Computed values

Calculations on a Si dangling bond (backed by three O) with added NH2 near the interface of nitrided SiO2 on Si(001) (5.9 Å into the amorphous SiO2 from interface 1) with r²SCAN (remark: one site in one model; the site was built around H, so may be tight; a lower structure may be missing; not checked against measurements) yield an E$_b$ (positive if bound) relative to an isolated NH$_2$ radical at fixed charge 0 of 4.18 eV, an E$_{bind}$ (> 0 for bound) with respect to free NH$_2$•, E$_F$ at VBM(Si) of 4.18 eV, a NH$_2$-radical binding energy, positive if bound, Fermi level at the gap center of Si of 4.18 eV and a NH$_2$ binding energy vs. the free radical, positive when bound, E$_F$ at the Si CBM of 4.18 eV.